formula & symmetry & functional & formation energy from the elements [eV atom⁻¹] \\
\hline
ScTiW2C4 & P-3m1 & DFT-r2SCAN & -0.53 \\
TiNi2Zn & Fm-3m & DFT-r2SCAN & -0.41 \\
PbBi₆O₁₂ & P1̄ & DFT-r2SCAN & -1.15 \\
ZnGe₃Si₄As₂ & I4̄m2 & DFT-r2SCAN & -0.08 \\
K₃Cu₃P₂ & R3̄m & r²SCAN+rVV10 & -0.40 \\
CaPt₃S₄ & Pm3̄n & DFT-r2SCAN & -0.94 \\
Mg₂Cu₃Ge & R3̄m & DFT-r2SCAN & -0.18 \\
KDy₂CuO₄ & P3̄m1 & r²SCAN+U & -2.90 \\
Ta₂V₄O₉ & P321 & r²SCAN+U & -2.67 \\
BiSbAs₂ & R3m & r²SCAN+rVV10 & -0.02 \\
Y₂AlMoO₆ & P2₁/c & r²SCAN+U & -3.33 \\
RbPr₂LuRe₂O₁₂ & C2/c & DFT-r2SCAN & -2.57 \\